Relaxed structures from a DFT study of these cases:
- RuO4 adsorbed on α-cristobalite SiO2(101) with 4.9 OCH3 per nm²
- the reaction C-H* + RuO4 → C-(RuO4·H)* on α-cristobalite SiO2(101) with 4.9 OCH3 per nm²
- the reaction OMe* + RuO4 → RuO4(OMe)* (bound by one of its O in the place of that OMe) on α-cristobalite SiO2(101) with 4.9 OCH3 per nm²
- the reaction RuO4 → RuO4* (with its Ru=O added across a bond of the surface's Si, which opens) on α-cristobalite SiO2(101) with 4.9 OCH3 per nm²

They can include metastable forms and reference structures, such as a clean host or a free molecule. Learned potentials proposed many of the starting structures, and made any amorphous part.

A slab (C8H32O68RuSi32), relaxed in r2SCAN+rVV10 with the first 40 atoms held:
141
Lattice="12.8567 0 0 -2.0524 12.6918 0 0 0 27.5" pbc="T T F"
H 7.08 2.814 6
H 3.353 5.987 6
H -0.375 9.16 6
H 8.755 12.333 6
H 1.73 0.184 6.474
H 10.859 3.357 6.474
H 7.132 6.53 6.474
H 3.405 9.703 6.474
O 5.86 1.102 7.332
O 2.133 4.275 7.332
O 11.262 7.448 7.332
O 7.535 10.621 7.332
Si 6.589 2.542 7.355
Si 2.862 5.715 7.355
Si -0.866 8.888 7.355
Si 8.264 12.061 7.355
Si 2.254 0.294 7.843
O 9.266 0.518 7.774
Si 11.383 3.467 7.843
O 5.539 3.691 7.774
Si 7.656 6.64 7.843
O 1.812 6.864 7.774
Si 3.929 9.813 7.843
O 10.942 10.037 7.774
O 0 2.816 7.898
O 9.129 5.989 7.898
O 5.402 9.162 7.898
O 1.675 12.335 7.898
Si 5.232 0.017 8.345
O 2.383 1.84 8.29
Si 1.505 3.19 8.345
O 11.512 5.013 8.29
Si 10.634 6.363 8.345
O 7.785 8.186 8.29
Si 6.907 9.536 8.345
O 4.058 11.358 8.29
O 7.806 2.577 8.414
O 4.078 5.75 8.414
O 0.351 8.923 8.414
O 9.48 12.096 8.414
Si 9.106 1.72 8.839
Si 5.377 4.891 8.843
Si 1.651 8.065 8.849
Si 10.774 11.238 8.839
O 10.407 2.676 8.865
O 6.678 5.848 8.865
O 2.952 9.023 8.865
O -0.774 12.188 8.868
O 5.278 0.626 9.849
O 1.534 3.82 9.833
O 10.672 7.006 9.828
O 6.93 10.174 9.83
O 8.915 1.11 10.316
O 5.187 4.27 10.32
O 1.474 7.476 10.342
O 10.53 10.635 10.314
Si 4.741 0.359 11.349
O 0.272 2.098 11.334
Si 1 3.538 11.329
O 9.352 5.307 11.291
Si 10.119 6.726 11.318
O 5.618 8.482 11.314
Si 6.393 9.899 11.327
O 1.931 11.623 11.346
O 11.025 0.611 11.848
Si 9.565 1.292 11.783
O 3.714 1.527 11.774
Si 5.828 4.434 11.795
O -0.045 4.687 11.762
Si 2.078 7.618 11.837
O 9.084 7.878 11.756
O -0.202 10.084 11.764
Si -1.667 10.766 11.777
O 5.378 11.071 11.775
O 7.295 3.767 11.871
O 3.555 6.977 11.931
O 9.728 2.851 12.167
O 5.968 5.996 12.177
O -1.499 12.31 12.219
Si 12.53 0.971 12.323
Si 8.807 4.171 12.294
Si 5.084 7.34 12.322
O 2.179 9.17 12.289
Si 1.267 10.505 12.291
O 5.939 0.373 12.439
O 2.234 3.598 12.37
O 11.339 6.753 12.377
O 7.621 9.927 12.369
O 8.561 0.586 12.822
Si 3.527 2.75 12.822
O 4.852 3.681 12.838
Si -0.229 5.895 12.826
O 1.096 6.828 12.845
Si 8.91 9.081 12.826
O 10.25 9.995 12.837
Si 5.246 12.28 12.845
O 12.581 1.541 13.837
O 8.892 4.745 13.807
O 5.228 7.905 13.83
O 1.169 11.139 13.785
O 3.236 2.25 14.332
O -0.52 5.375 14.327
O 8.631 8.57 14.332
O 5.219 11.783 14.386
O 8.302 11.73 14.477
H 4.39 9.895 14.643
H 0.629 3.685 14.727
H 6.53 6.56 14.739
H -0.47 10.234 14.696
H 3.23 11.249 14.676
H 4.223 0.503 14.843
H 9.752 6.874 14.776
H 10.139 3.465 14.868
C 9.142 3.908 14.935
C 0.595 10.416 14.87
H 10.743 12.437 14.886
C 0.148 0.814 14.985
H 5.195 1.986 15.008
H 8.398 3.109 15.009
C 5.628 7.135 14.961
H 1.101 9.457 15.016
C 4.231 10.927 14.962
H 1.22 0.96 15.134
C 4.196 1.557 15.125
C 0.453 4.69 15.115
H 1.399 5.239 15.133
C 9.591 7.892 15.138
H 10.547 8.425 15.143
H 4.827 6.454 15.266
H 12.462 1.201 15.85
H 9.085 4.531 15.828
H 5.843 7.831 15.771
H 0.706 11.021 15.77
H 4.334 10.991 16.046
H 0.062 4.621 16.131
Ru 7.779 11.543 16.063
H 3.892 1.645 16.169
H 9.199 7.859 16.156
O 6.827 10.167 16.248
O 8.996 0.224 16.569
O 9.147 11.371 17.035

A slab (C8H32O68RuSi32), relaxed in r2SCAN+rVV10 with the first 40 atoms held:
141
Lattice="12.8567 0 0 -2.0524 12.6918 0 0 0 27.5" pbc="T T F"
H 7.08 2.814 6
H 3.353 5.987 6
H -0.375 9.16 6
H 8.755 12.333 6
H 1.73 0.184 6.474
H 10.859 3.357 6.474
H 7.132 6.53 6.474
H 3.405 9.703 6.474
O 5.86 1.102 7.332
O 2.133 4.275 7.332
O 11.262 7.448 7.332
O 7.535 10.621 7.332
Si 6.589 2.542 7.355
Si 2.862 5.715 7.355
Si -0.866 8.888 7.355
Si 8.264 12.061 7.355
Si 2.254 0.294 7.843
O 9.266 0.518 7.774
Si 11.383 3.467 7.843
O 5.539 3.691 7.774
Si 7.656 6.64 7.843
O 1.812 6.864 7.774
Si 3.929 9.813 7.843
O 10.942 10.037 7.774
O 0 2.816 7.898
O 9.129 5.989 7.898
O 5.402 9.162 7.898
O 1.675 12.335 7.898
Si 5.232 0.017 8.345
O 2.383 1.84 8.29
Si 1.505 3.19 8.345
O 11.512 5.013 8.29
Si 10.634 6.363 8.345
O 7.785 8.186 8.29
Si 6.907 9.536 8.345
O 4.058 11.358 8.29
O 7.806 2.577 8.414
O 4.078 5.75 8.414
O 0.351 8.923 8.414
O 9.48 12.096 8.414
Si 9.103 1.716 8.847
Si 5.376 4.891 8.842
Si 1.651 8.064 8.848
Si 10.778 11.239 8.841
O 10.405 2.675 8.866
O 6.679 5.848 8.865
O 2.952 9.023 8.865
O -0.774 12.192 8.867
O 5.254 0.668 9.819
O 1.543 3.826 9.831
O 10.652 6.994 9.835
O 6.93 10.178 9.832
O 8.918 1.097 10.326
O 5.181 4.279 10.321
O 1.476 7.469 10.337
O 10.576 10.64 10.324
Si 4.752 0.408 11.327
O 0.255 2.115 11.312
Si 0.999 3.548 11.325
Si 10.131 6.722 11.337
O 5.667 8.474 11.334
Si 6.407 9.908 11.335
O 9.378 5.295 11.356
O 2 11.645 11.371
Si 9.562 1.25 11.803
O 3.694 1.543 11.761
O 7.294 3.763 11.849
Si 5.828 4.435 11.793
O -0.038 4.704 11.755
Si 2.105 7.618 11.821
O 9.097 7.874 11.792
O -0.144 10.135 11.814
Si -1.617 10.793 11.788
O 5.372 11.054 11.801
O 11.035 0.598 11.863
O 3.582 6.971 11.898
O 9.708 2.811 12.194
O 5.988 5.992 12.191
O -1.473 12.342 12.224
O 6.013 0.515 12.324
Si 12.538 0.99 12.319
Si 8.798 4.137 12.316
Si 5.1 7.335 12.328
O 2.228 9.169 12.257
Si 1.347 10.522 12.32
O 2.221 3.599 12.383
O 11.37 6.781 12.369
O 7.653 9.966 12.367
Si 3.522 2.756 12.823
O 4.846 3.689 12.834
Si -0.204 5.915 12.82
O 1.13 6.834 12.843
Si 8.94 9.113 12.82
O 10.284 10.017 12.833
Si 5.192 12.295 12.83
O 8.595 0.496 12.853
O 12.596 1.588 13.82
O 8.838 4.664 13.849
O 5.205 7.895 13.84
O 1.326 11.12 13.825
O 3.253 2.237 14.329
O -0.506 5.398 14.321
O 8.671 8.634 14.349
O 4.782 11.835 14.316
H 9.406 6.7 14.573
H 6.182 10.311 14.646
H 4.357 0.512 14.717
H 0.704 3.746 14.698
H 6.433 6.452 14.707
H 10.24 3.47 14.816
H -0.19 10.054 14.783
H -1.64 12.572 14.813
H 10.577 7.994 14.93
C 0.852 10.358 14.93
O 8.427 11.607 14.852
C 0.232 0.945 14.987
H 5.205 2.044 15.042
C 9.226 3.852 14.956
C 5.671 7.186 14.981
C 9.529 7.693 15.007
C 4.24 1.532 15.087
H 8.537 3.013 15.087
C 0.467 4.725 15.118
H 1.467 9.465 15.079
C 5.344 10.819 15.13
H 1.386 5.314 15.191
H 1.175 1.411 15.28
H 4.576 10.074 15.345
H 4.839 6.678 15.475
H 6.114 7.909 15.668
H 12.356 1.066 15.788
H 9.199 4.479 15.847
H 0.911 10.985 15.819
H 3.901 1.507 16.123
H 0.045 4.596 16.115
H 9.238 7.668 16.058
H 5.681 11.267 16.066
O 10.456 10.289 16.202
Ru 8.914 10.958 16.326
O 7.81 9.804 16.864
O 8.966 12.198 17.465

A slab (C8H32O68RuSi32), relaxed in r2SCAN+rVV10 with the first 40 atoms held:
141
Lattice="12.8567 0 0 -2.0524 12.6918 0 0 0 27.5" pbc="T T F"
H 7.08 2.814 6
H 3.353 5.987 6
H -0.375 9.16 6
H 8.755 12.333 6
H 1.73 0.184 6.474
H 10.859 3.357 6.474
H 7.132 6.53 6.474
H 3.405 9.703 6.474
O 5.86 1.102 7.332
O 2.133 4.275 7.332
O 11.262 7.448 7.332
O 7.535 10.621 7.332
Si 6.589 2.542 7.355
Si 2.862 5.715 7.355
Si -0.866 8.888 7.355
Si 8.264 12.061 7.355
Si 2.254 0.294 7.843
O 9.266 0.518 7.774
Si 11.383 3.467 7.843
O 5.539 3.691 7.774
Si 7.656 6.64 7.843
O 1.812 6.864 7.774
Si 3.929 9.813 7.843
O 10.942 10.037 7.774
O 0 2.816 7.898
O 9.129 5.989 7.898
O 5.402 9.162 7.898
O 1.675 12.335 7.898
Si 5.232 0.017 8.345
O 2.383 1.84 8.29
Si 1.505 3.19 8.345
O 11.512 5.013 8.29
Si 10.634 6.363 8.345
O 7.785 8.186 8.29
Si 6.907 9.536 8.345
O 4.058 11.358 8.29
O 7.806 2.577 8.414
O 4.078 5.75 8.414
O 0.351 8.923 8.414
O 9.48 12.096 8.414
Si 9.105 1.719 8.84
Si 5.377 4.891 8.843
Si 1.651 8.065 8.848
Si 10.775 11.238 8.84
O 10.407 2.675 8.865
O 6.679 5.847 8.865
O 2.952 9.023 8.865
O -0.774 12.188 8.867
O 5.277 0.632 9.846
O 1.533 3.819 9.833
O 10.666 7.003 9.83
O 6.936 10.176 9.828
O 8.91 1.113 10.319
O 5.184 4.276 10.322
O 1.473 7.474 10.34
O 10.538 10.635 10.316
Si 4.735 0.363 11.343
O 0.257 2.106 11.335
Si 0.992 3.543 11.328
O 9.349 5.309 11.302
Si 10.113 6.73 11.321
O 5.616 8.478 11.298
Si 6.386 9.897 11.318
O 1.92 11.629 11.33
O 5.361 11.069 11.747
Si 9.553 1.289 11.79
O 3.71 1.533 11.77
Si 5.821 4.441 11.798
O -0.047 4.698 11.757
Si 2.076 7.622 11.834
O 9.079 7.884 11.758
O -0.206 10.093 11.797
Si -1.672 10.772 11.786
O 11.014 0.614 11.856
O 7.288 3.771 11.876
O 3.553 6.981 11.936
O 9.711 2.847 12.183
O 5.964 6.001 12.186
O -1.506 12.319 12.22
Si 12.519 0.978 12.326
Si 8.798 4.173 12.304
Si 5.083 7.348 12.322
O 2.18 9.177 12.276
Si 1.273 10.516 12.293
O 5.932 0.371 12.433
O 2.225 3.598 12.373
O 11.334 6.76 12.378
O 7.607 9.933 12.369
O 8.55 0.57 12.826
Si 3.521 2.753 12.82
O 4.843 3.688 12.838
Si -0.232 5.903 12.824
O 1.092 6.838 12.844
Si 8.897 9.088 12.827
O 10.235 10.005 12.84
Si 5.233 12.265 12.83
O 12.57 1.545 13.84
O 8.88 4.75 13.815
O 5.229 7.938 13.818
O 1.22 11.155 13.785
H 3.826 10.16 14.08
O 3.234 2.248 14.329
O -0.52 5.378 14.324
O 8.61 8.574 14.331
O 5.198 11.718 14.356
O 8.324 11.751 14.498
H 0.622 3.685 14.724
H 6.466 6.528 14.722
H 9.747 6.88 14.747
H -0.373 10.184 14.712
H 4.252 0.5 14.778
H 10.119 3.474 14.889
C 9.123 3.918 14.949
C 0.677 10.442 14.889
C 4.215 10.815 14.862
H 10.745 12.456 14.91
C 0.188 0.828 14.976
H 5.187 1.997 15.026
H 8.377 3.121 15.024
C 5.658 7.219 14.97
H 1.27 0.944 15.059
C 4.197 1.54 15.107
C 0.458 4.693 15.107
H 1.408 5.235 15.109
C 9.567 7.885 15.133
H 1.241 9.523 15.079
H 10.515 8.431 15.166
H 3.395 11.378 15.308
H 4.822 6.663 15.403
H 4.692 10.195 15.621
H 6.028 7.946 15.693
H 9.062 4.546 15.837
H 0.736 11.086 15.767
H 12.566 1.246 15.862
H 3.875 1.577 16.148
H 0.08 4.635 16.128
H 9.16 7.819 16.143
Ru 7.76 11.758 16.081
O 8.9 0.451 16.374
O 6.879 10.363 16.422
O 9.104 11.788 17.101

A slab (C8H32O68RuSi32), relaxed in r2SCAN+rVV10 with the first 40 atoms held:
141
Lattice="12.8567 0 0 -2.0524 12.6918 0 0 0 27.5" pbc="T T F"
H 7.08 2.814 6
H 3.353 5.987 6
H -0.375 9.16 6
H 8.755 12.333 6
H 1.73 0.184 6.474
H 10.859 3.357 6.474
H 7.132 6.53 6.474
H 3.405 9.703 6.474
O 5.86 1.102 7.332
O 2.133 4.275 7.332
O 11.262 7.448 7.332
O 7.535 10.621 7.332
Si 6.589 2.542 7.355
Si 2.862 5.715 7.355
Si -0.866 8.888 7.355
Si 8.264 12.061 7.355
Si 2.254 0.294 7.843
O 9.266 0.518 7.774
Si 11.383 3.467 7.843
O 5.539 3.691 7.774
Si 7.656 6.64 7.843
O 1.812 6.864 7.774
Si 3.929 9.813 7.843
O 10.942 10.037 7.774
O 0 2.816 7.898
O 9.129 5.989 7.898
O 5.402 9.162 7.898
O 1.675 12.335 7.898
Si 5.232 0.017 8.345
O 2.383 1.84 8.29
Si 1.505 3.19 8.345
O 11.512 5.013 8.29
Si 10.634 6.363 8.345
O 7.785 8.186 8.29
Si 6.907 9.536 8.345
O 4.058 11.358 8.29
O 7.806 2.577 8.414
O 4.078 5.75 8.414
O 0.351 8.923 8.414
O 9.48 12.096 8.414
Si 9.105 1.721 8.842
Si 5.376 4.887 8.847
Si 1.65 8.065 8.845
Si 10.78 11.238 8.845
O 10.409 2.674 8.866
O 6.676 5.849 8.865
O 2.952 9.022 8.866
O -0.774 12.194 8.867
O 5.253 0.671 9.819
O 1.541 3.84 9.822
O 10.67 7.005 9.828
O 6.9 10.156 9.844
O 8.911 1.13 10.329
O 5.198 4.245 10.318
O 1.464 7.467 10.331
O 10.592 10.642 10.333
Si 4.757 0.402 11.328
O 0.312 2.109 11.321
Si 1.021 3.559 11.322
O 9.375 5.281 11.283
Si 10.121 6.714 11.317
O 5.651 8.464 11.408
Si 6.397 9.892 11.357
O 2.013 11.633 11.356
O 11.047 0.617 11.818
Si 9.578 1.282 11.792
O 3.695 1.522 11.785
Si 5.841 4.399 11.795
O -0.035 4.694 11.76
Si 2.097 7.606 11.812
O 9.088 7.872 11.757
Si -1.623 10.785 11.81
O 5.356 11.034 11.832
O 7.316 3.752 11.88
O 3.566 6.944 11.877
O -0.14 10.145 11.859
O 9.722 2.829 12.236
O 5.988 5.963 12.159
O 2.237 9.158 12.247
O 6.026 0.507 12.32
Si 12.543 1 12.306
Si 8.819 4.168 12.316
Si 5.08 7.281 12.345
Si 1.367 10.519 12.32
O -1.494 12.333 12.256
O 2.26 3.634 12.352
O 11.346 6.755 12.371
O 7.654 9.963 12.369
O 8.63 0.493 12.829
Si 3.52 2.75 12.831
O 4.866 3.655 12.846
Si -0.214 5.908 12.819
O 1.111 6.841 12.835
Si 8.93 9.086 12.819
O 10.276 9.991 12.84
Si 5.223 12.309 12.819
O 12.564 1.625 13.799
O 8.905 4.821 13.792
O 1.423 11.121 13.824
O 5.135 7.719 13.899
O 3.164 2.251 14.323
O -0.498 5.398 14.325
O 8.62 8.57 14.317
H 4.077 9.996 14.297
O 4.94 11.888 14.364
H 10.006 7.045 14.644
H 4.509 0.689 14.681
H 0.64 3.695 14.709
H 6.669 6.533 14.663
H 5.795 10.03 14.749
H 9.834 3.263 14.817
C 4.839 10.547 14.847
O 7.32 1.926 14.934
H 1.35 9.364 14.949
H 11.51 0.242 14.955
C 12.43 0.834 14.975
C 9.347 4.225 15.002
C 5.698 6.941 14.952
H -0.137 10.344 14.957
C 0.957 10.386 14.95
H 0.432 0.165 15.085
C 0.477 4.7 15.103
H 1.427 5.241 15.114
C 9.59 7.925 15.138
C 4.045 1.54 15.186
H 5.026 6.122 15.224
H 10.402 8.614 15.387
H 10.071 4.891 15.471
H 4.824 2.209 15.56
H 8.495 4.081 15.67
H 12.395 1.511 15.828
H 5.832 7.598 15.812
H 1.3 10.897 15.85
H 4.555 10.601 15.898
O 9.091 0.043 16.003
H 3.457 1.171 16.027
H 0.095 4.633 16.122
H 9.092 7.616 16.057
Ru 7.774 1.049 16.3
O 6.465 0.21 16.954
O 8.267 2.18 17.449

A slab (C8H32O68RuSi32), relaxed in r2SCAN+rVV10 with the first 40 atoms held:
141
Lattice="12.8567 0 0 -2.0524 12.6918 0 0 0 27.5" pbc="T T F"
H 7.08 2.814 6
H 3.353 5.987 6
H -0.375 9.16 6
H 8.755 12.333 6
H 1.73 0.184 6.474
H 10.859 3.357 6.474
H 7.132 6.53 6.474
H 3.405 9.703 6.474
O 5.86 1.102 7.332
O 2.133 4.275 7.332
O 11.262 7.448 7.332
O 7.535 10.621 7.332
Si 6.589 2.542 7.355
Si 2.862 5.715 7.355
Si -0.866 8.888 7.355
Si 8.264 12.061 7.355
Si 2.254 0.294 7.843
O 9.266 0.518 7.774
Si 11.383 3.467 7.843
O 5.539 3.691 7.774
Si 7.656 6.64 7.843
O 1.812 6.864 7.774
Si 3.929 9.813 7.843
O 10.942 10.037 7.774
O 0 2.816 7.898
O 9.129 5.989 7.898
O 5.402 9.162 7.898
O 1.675 12.335 7.898
Si 5.232 0.017 8.345
O 2.383 1.84 8.29
Si 1.505 3.19 8.345
O 11.512 5.013 8.29
Si 10.634 6.363 8.345
O 7.785 8.186 8.29
Si 6.907 9.536 8.345
O 4.058 11.358 8.29
O 7.806 2.577 8.414
O 4.078 5.75 8.414
O 0.351 8.923 8.414
O 9.48 12.096 8.414
Si 9.104 1.716 8.847
Si 5.376 4.891 8.842
Si 1.651 8.064 8.847
Si 10.778 11.24 8.841
O 10.405 2.675 8.866
O 6.679 5.848 8.866
O 2.952 9.023 8.865
O -0.774 12.192 8.867
O 5.254 0.667 9.82
O 1.542 3.826 9.831
O 10.654 6.998 9.833
O 6.928 10.177 9.832
O 8.918 1.098 10.326
O 5.182 4.278 10.321
O 1.474 7.465 10.336
O 10.577 10.641 10.325
Si 4.754 0.405 11.328
O 0.263 2.109 11.312
Si 1.002 3.545 11.325
O 9.383 5.291 11.344
Si 10.133 6.719 11.334
O 5.668 8.47 11.334
Si 6.408 9.905 11.337
O 2.001 11.642 11.37
Si 9.563 1.25 11.803
O 3.694 1.538 11.764
O 7.297 3.761 11.848
Si 5.83 4.431 11.792
O -0.038 4.697 11.76
Si 2.106 7.612 11.819
O 9.097 7.868 11.794
O -0.142 10.134 11.812
Si -1.615 10.79 11.788
O 5.373 11.047 11.809
O 11.038 0.598 11.86
O 3.582 6.965 11.892
O 9.709 2.81 12.196
O 5.989 5.988 12.192
O -1.474 12.337 12.23
O 6.016 0.513 12.323
Si 12.54 0.988 12.319
Si 8.802 4.139 12.311
Si 5.099 7.33 12.326
O 2.23 9.164 12.253
Si 1.351 10.517 12.317
O 2.225 3.599 12.381
O 11.372 6.777 12.367
O 7.655 9.96 12.366
Si 3.525 2.753 12.823
O 4.851 3.683 12.834
Si -0.203 5.911 12.821
O 1.131 6.83 12.842
Si 8.942 9.107 12.821
O 10.287 10.01 12.832
Si 5.195 12.293 12.832
O 8.598 0.494 12.852
O 12.595 1.59 13.819
O 8.847 4.681 13.837
O 5.199 7.89 13.838
O 1.336 11.109 13.825
O 3.252 2.237 14.33
O -0.507 5.399 14.323
O 4.787 11.843 14.322
O 8.675 8.63 14.351
H 9.438 6.705 14.564
H 6.16 10.294 14.647
H 4.335 0.499 14.717
H 0.726 3.76 14.686
H 6.452 6.47 14.708
H 10.163 3.404 14.819
H -0.129 10.03 14.845
O 8.405 11.587 14.841
H -1.623 12.581 14.813
C 0.922 10.326 14.939
C 0.223 0.949 14.991
H 5.203 2.02 15.04
C 9.185 3.868 14.959
C 5.664 7.178 14.978
C 9.539 7.695 15.01
H 10.582 8.015 14.952
H 1.539 9.427 15.035
C 4.232 1.521 15.087
H 8.433 3.09 15.116
C 0.462 4.724 15.123
C 5.316 10.799 15.123
H 1.367 5.329 15.23
H 1.149 1.432 15.304
H 4.535 10.058 15.303
H 4.838 6.637 15.449
H 6.073 7.903 15.683
H 12.33 1.048 15.779
H 9.217 4.515 15.836
H 1.037 10.935 15.835
H 3.895 1.5 16.124
H 0.022 4.563 16.107
H 9.232 7.654 16.057
H 5.636 11.221 16.078
O 10.439 10.308 16.22
Ru 8.884 10.952 16.324
O 7.794 9.783 16.857
O 8.9 12.2 17.456

A slab (C8H32O64Si32), relaxed in r2SCAN+rVV10 with the first 40 atoms held:
136
Lattice="12.8567 0 0 -2.0524 12.6918 0 0 0 27.5" pbc="T T F"
H 7.08 2.814 6
H 3.353 5.987 6
H -0.375 9.16 6
H 8.755 12.333 6
H 1.73 0.184 6.474
H 10.859 3.357 6.474
H 7.132 6.53 6.474
H 3.405 9.703 6.474
O 5.86 1.102 7.332
O 2.133 4.275 7.332
O 11.262 7.448 7.332
O 7.535 10.621 7.332
Si 6.589 2.542 7.355
Si 2.862 5.715 7.355
Si -0.866 8.888 7.355
Si 8.264 12.061 7.355
Si 2.254 0.294 7.843
O 9.266 0.518 7.774
Si 11.383 3.467 7.843
O 5.539 3.691 7.774
Si 7.656 6.64 7.843
O 1.812 6.864 7.774
Si 3.929 9.813 7.843
O 10.942 10.037 7.774
O 0 2.816 7.898
O 9.129 5.989 7.898
O 5.402 9.162 7.898
O 1.675 12.335 7.898
Si 5.232 0.017 8.345
O 2.383 1.84 8.29
Si 1.505 3.19 8.345
O 11.512 5.013 8.29
Si 10.634 6.363 8.345
O 7.785 8.186 8.29
Si 6.907 9.536 8.345
O 4.058 11.358 8.29
O 7.806 2.577 8.414
O 4.078 5.75 8.414
O 0.351 8.923 8.414
O 9.48 12.096 8.414
Si 9.105 1.719 8.842
Si 5.376 4.89 8.843
Si 1.651 8.065 8.847
Si 10.776 11.238 8.841
O 10.407 2.675 8.865
O 6.678 5.847 8.865
O 2.952 9.023 8.865
O -0.774 12.189 8.867
O 5.271 0.643 9.837
O 1.539 3.829 9.829
O 10.672 7.003 9.828
O 6.923 10.169 9.835
O 8.916 1.112 10.321
O 5.181 4.269 10.319
O 1.471 7.472 10.338
O 10.548 10.635 10.319
Si 4.737 0.378 11.336
O 0.242 2.124 11.31
Si 0.991 3.555 11.321
O 9.335 5.321 11.299
Si 10.11 6.738 11.316
O 5.622 8.485 11.34
Si 6.386 9.909 11.337
O 1.935 11.637 11.339
O -0.046 4.713 11.748
O 9.087 7.908 11.736
Si 9.55 1.292 11.796
O 3.697 1.537 11.757
Si 5.815 4.432 11.796
Si 2.078 7.624 11.83
O -0.198 10.11 11.815
Si -1.665 10.786 11.789
O 5.36 11.073 11.78
O 11.013 0.614 11.876
O 7.283 3.766 11.876
O 3.552 6.978 11.929
O 9.711 2.854 12.177
O 5.963 5.993 12.178
O -1.501 12.338 12.208
Si 12.524 0.997 12.309
Si 8.793 4.177 12.297
Si 5.079 7.336 12.334
O 2.191 9.179 12.265
Si 1.29 10.521 12.299
O 5.948 0.416 12.403
O 2.215 3.598 12.374
O 11.326 6.764 12.379
O 7.616 9.954 12.382
O 8.558 0.571 12.837
Si 3.51 2.748 12.819
O 4.833 3.684 12.837
Si -0.234 5.914 12.82
O 1.088 6.851 12.844
Si 8.905 9.097 12.822
O 10.235 10.029 12.846
Si 5.222 12.286 12.849
O -0.246 1.585 13.816
O 8.874 4.759 13.807
O 1.259 11.142 13.799
O 5.207 7.878 13.851
H 3.898 10.119 14.145
O 3.223 2.228 14.322
O -0.519 5.385 14.32
O 8.632 8.55 14.316
O 5.129 11.796 14.379
H 0.646 3.707 14.725
H 6.52 6.497 14.692
H 9.767 6.852 14.71
H -0.346 10.198 14.732
H 4.291 0.502 14.756
H 10.139 3.484 14.852
C 9.154 3.946 14.945
C 0.717 10.408 14.891
C 4.299 10.778 14.917
H 10.221 12.545 14.937
H 1.079 0.499 14.978
C 0.02 0.765 14.951
H 5.17 2.023 15.047
C 5.67 7.125 14.966
H 1.248 9.461 15.032
C 4.194 1.534 15.101
H 8.398 3.165 15.067
C 0.467 4.715 15.105
H 1.409 5.27 15.107
C 9.606 7.86 15.094
H 10.56 8.397 15.096
H 4.866 6.498 15.363
H 3.472 11.234 15.465
H 4.9 10.176 15.599
H 5.991 7.831 15.731
H 12.626 1.34 15.843
H 9.144 4.593 15.822
H 0.826 11.014 15.791
H 3.853 1.539 16.137
H 0.088 4.655 16.126
H 9.231 7.805 16.116

A slab (C8H32O64Si32), relaxed in r2SCAN+rVV10 with the first 40 atoms held:
136
Lattice="12.8567 0 0 -2.0524 12.6918 0 0 0 27.5" pbc="T T F"
H 7.08 2.814 6
H 3.353 5.987 6
H -0.375 9.16 6
H 8.755 12.333 6
H 1.73 0.184 6.474
H 10.859 3.357 6.474
H 7.132 6.53 6.474
H 3.405 9.703 6.474
O 5.86 1.102 7.332
O 2.133 4.275 7.332
O 11.262 7.448 7.332
O 7.535 10.621 7.332
Si 6.589 2.542 7.355
Si 2.862 5.715 7.355
Si -0.866 8.888 7.355
Si 8.264 12.061 7.355
Si 2.254 0.295 7.843
O 9.267 0.518 7.773
Si 11.383 3.467 7.843
O 5.539 3.691 7.773
Si 7.656 6.64 7.843
O 1.812 6.864 7.773
Si 3.929 9.813 7.843
O 10.941 10.037 7.773
O 0 2.816 7.898
O 9.129 5.989 7.898
O 5.402 9.162 7.898
O 1.675 12.335 7.898
Si 5.232 0.017 8.345
O 2.383 1.84 8.29
Si 1.505 3.19 8.345
O 11.512 5.013 8.29
Si 10.634 6.363 8.345
O 7.785 8.186 8.29
Si 6.907 9.536 8.345
O 4.058 11.358 8.29
O 7.806 2.577 8.414
O 4.078 5.75 8.414
O 0.351 8.923 8.414
O 9.481 12.096 8.414
Si 9.105 1.719 8.846
Si 5.374 4.892 8.841
Si 1.65 8.065 8.84
Si 10.779 11.236 8.843
O 10.406 2.676 8.865
O 6.681 5.844 8.867
O 2.952 9.021 8.864
O -0.776 12.193 8.865
O 5.273 0.656 9.828
O 1.521 3.819 9.837
O 10.672 6.989 9.837
O 6.943 10.175 9.829
O 8.919 1.125 10.336
O 5.15 4.294 10.322
O 1.455 7.456 10.318
O 10.586 10.613 10.319
Si 4.708 0.389 11.315
O 0.214 2.141 11.343
Si 0.984 3.561 11.34
O 9.396 5.287 11.341
Si 10.141 6.723 11.338
O 5.656 8.463 11.305
Si 6.397 9.899 11.32
O 1.88 11.665 11.295
O 3.686 1.561 11.731
O 5.354 11.052 11.746
Si 9.528 1.272 11.827
O 7.258 3.77 11.825
Si 5.789 4.443 11.795
O -0.039 4.728 11.782
Si 2.094 7.636 11.79
O 9.1 7.88 11.762
Si -1.639 10.777 11.797
O 11.001 0.621 11.916
O 3.556 6.953 11.862
O -0.17 10.112 11.882
O 5.947 5.993 12.224
O 2.258 9.198 12.171
O -1.494 12.339 12.176
Si 12.525 0.987 12.329
O 9.644 2.827 12.264
Si 8.75 4.174 12.302
Si 5.063 7.345 12.302
Si 1.341 10.522 12.296
O 5.923 0.411 12.381
O 2.212 3.6 12.387
O 11.355 6.765 12.401
O 7.619 9.944 12.375
O 8.541 0.498 12.842
Si 3.504 2.744 12.824
O 4.831 3.681 12.847
Si -0.178 5.942 12.85
O 1.108 6.916 12.837
Si 8.913 9.092 12.822
O 10.235 10.03 12.838
Si 5.167 12.251 12.82
O 8.73 4.796 13.802
O 5.129 7.964 13.797
O 1.434 11.105 13.805
O -0.218 1.522 13.851
H 11.354 3.778 14.148
O 3.239 2.19 14.315
O 8.628 8.578 14.328
O 4.885 11.719 14.319
O -0.271 5.455 14.381
H 4.399 0.513 14.729
H 7.12 3.863 14.736
H 9.725 6.862 14.73
H 6.051 10.043 14.724
H 1.155 0.296 14.813
C 8.18 4.081 14.901
C 11.766 4.43 14.92
H 2.683 9.818 14.852
C 1.704 10.293 14.944
C 0.149 0.699 14.953
H 5.937 6.494 15.019
H 4.154 6.578 15.012
C 5.076 7.166 14.973
C 4.232 1.527 15.095
H 5.18 2.073 15.074
H 8.714 3.139 15.065
C 9.599 7.88 15.103
H 10.565 8.392 15.081
H 0.937 9.523 15.071
C 5.871 11.05 15.104
H 6.813 11.605 15.106
H 10.246 12.565 15.083
H 10.946 4.879 15.484
H -0.48 3.822 15.588
H 0.138 1.322 15.847
H 8.277 4.705 15.789
H 5.105 7.838 15.831
H 1.704 10.943 15.819
H 3.87 1.488 16.123
H 9.239 7.848 16.131
H 5.493 10.991 16.125
